{"formula": "NiSeS", "sg": "Imma", "xc": "r²SCAN+rVV10, quasi-harmonic to first order", "average linear thermal expansion coefficient at 300 K (dispersion-corrected r2SCAN) [×10⁻⁶ K⁻¹]": 4.7, "linear thermal expansivity α averaged from 300 K to 1000 K using the r2SCAN meta-GGA [×10⁻⁶ K⁻¹]": 4.9, "r2SCAN-calculated mean Grüneisen constant at 300 K": 0.40, "α_V B_T (300 K, r²SCAN) [MPa/K]": 0.82}